When $\mathrm{Nb_{W}}$-$\mathrm{V_{Se}}$ in 2H-tungsten(IV) selenide (2H polytype, at the measured lattice, charge -1, atom: W with 5 Se at 2.50 to 2.54 Å and 1 Nb at 3.11 Å, 2.5 Å from the defect) is calculated with HSE06 ΔSCF on r2SCAN geometries (remark: such values missed their lab check, which had only other elements), the W 4f BE shift vs. pristine crystal is -0.53 eV.